Calculated properties

| Formula | Symmetry | System | Functional | Remark | Result |
|---|---|---|---|---|---|
| Zr3AuC | Cmcm | - | SG4 | - | density of states within about 0.4 eV of the Fermi level 0.672 states/eV per atom |
| CdO | Pm-3n, cubic | neutral O vacancy, simulation box of 24 atoms | r2SCAN | - | median energy of the optical transitions 3.115 eV |
| GaAlBAs₃ | Cm, monoclinic | (010) surface plane, 5.6 Å thick | sX-LDA | - | electron affinity 5.1 eV |
| Cs₂CaCdI₆ | - | (10-10) thin film, thickness of about 7 Å, with substitution of the outermost I by Cl | rev-vdW-DF2 | - | electron affinity 2.6 eV |
| CaGa₂SiN₄ | I-42m, tetragonal | (100) surface plane, 4.9 Å thick | PBEsol | - | ionization potential 4.9 eV |
| La₂YCu₃O₆ | C2/m, monoclinic | - | HSE06 | - | calculated smallest direct gap 3.955 eV |
| Hf₅Ga₂C₃ | C2/m, monoclinic | P replacing C (site 2 of 2), substitution level 1/9 | PBEsol | - | density of states within about 0.4 eV of the Fermi level 0.286 states/eV per atom |
| CaTiF6 | C2/m | Y substituting for Ca, 1 in 4 | PBEsol | - | substitution energy -0.3 eV |
| Pt₂CuAl | I4/mmm, tetragonal | neutral antisite Pt on the Cu sublattice, 32-atom supercell, referenced to the pure elements | AM05 | doubtful: it includes the strain energy of another functional's geometry | defect formation energy 0.6 eV |
| ordered Mg₀.₁₂₅Cd₀.₁₂₅Zn₀.₇₅O | P3m1, trigonal | - | r2SCAN | - | lattice constant a 6.573 Å; lattice constant c 5.261 Å |
| VW8Mo4 | R-3m | - | PBEsol | - | density of states within about 0.4 eV of the Fermi level 0.496 states/eV per atom |
| MnFe₄Ni | Amm2, orthorhombic | (010) surface plane, 5.7 Å thick | r2SCAN | doubtful | surface energy 2.3 J/m² |
| Hf8Zr3TiN4 | C2/m | - | r2SCAN | - | volume 17 Å³ per atom |
| HfPtNiZn | F-43m | neutral Pt vacancy, 32-atom cell, from the pure elements | HSE06 | doubtful: it includes the strain energy of another functional's geometry | defect formation energy 2.4 eV |
| BaMo₆Te₈ | R-3, rhombohedral | neutral Mo vacancy, 30-atom supercell, referenced to the pure elements | r2SCAN+SOC | doubtful: it includes the strain energy of another functional's geometry | defect formation energy 2.0 eV |
| CsCl-type CoGa | - | W replacing Ga, substitution level 1/16 | PBEsol | - | density of states within about 0.4 eV of the Fermi level 0.607 states/eV per atom; spin polarisation near the Fermi level 18.89 %; net spin moment of the cell 5.076 μB; largest spin moment on one atom 0.408 μB |
| CuMn₂Sn₂ | Pmma, orthorhombic | Al replacing Sn (6-fold site), 25% Al-doped | r2SCAN | - | lattice constant a 5.370 Å; lattice constant b 4.257 Å; lattice constant c 7.517 Å; mean distance from the doped site to its 6 nearest neighbours 2.655 Å; change in volume per atom -3.199 % |
| Rh₂Co₅Ni | R3m, rhombohedral | (11-20) surface plane, 6.4 Å thick | PBEsol | - | mean distance to the nearest neighbour 2.375 Å; distance between the film's outermost nuclei 5.146 Å; shortest distance between two atoms 2.305 Å |
| Ba₅LaO₆ | C2/m, monoclinic | neutral interstitial He atom, simulation box of 36 atoms | r2SCAN+D3(BJ) | - | density of states within about 0.4 eV of the Fermi level 0.192 states/eV per atom |
| CoPd | - | (10-10) thin film, approximately 9 Å thick, {211} in cubic notation, with copper replacing the outermost palladium | HSE06 | - | calculated band gap 0.0 eV |
| ordered BeZn₀.₅Hg₀.₅S₂ | Pm, monoclinic | - | r2SCAN | - | volume 18 Å³ per atom |
| GaAl₂N₂P | P3m1, trigonal | (11-20) surface plane, 10.0 Å thick | r2SCAN+D3(BJ) | - | calculated band gap 0.6 eV |
| Ba2HfO4 | I4/mmm | (001) surface, 20.0 Å film | HSE06@PBE | doubtful: the cell, or its vacuum, may be too small for this result | calculated band gap 4.1 eV |
| MgZnO2 | P2/m | N substituting for O (next to 4 Mg and 2 Zn), 1 in 16 | r2SCAN | - | net spin moment of the cell 1 μB; largest spin moment on one atom 0.480 μB |